monoclinic LiNaSe3Zr (C2/m), -0.8% isotropic strain within the (001) plane by r2SCAN (remark: without LO-TO splitting) → maximum zone-center phonon frequency (no LO-TO splitting) 281 cm^-1
orthorhombic AlAu2 (Cmmm) by r2SCAN (remark: without LO-TO splitting) → maximum zone-center phonon frequency (no LO-TO splitting) 258 cm^-1